formula & case & method & QTAIM charge of the reacting W atom at the transition state [e] & QTAIM charge of the reacting O atom at the transition state [e] & QTAIM charge of the reacting H atom at the transition state [e] \\
\hline
bare W(110) & reaction iPrOH → OiPr* + H* (by O-H scission; iPrOH = isopropanol), 1.13 nm² cell & r²SCAN+rVV10 & 0.14 & -1.16 & 0.25 \\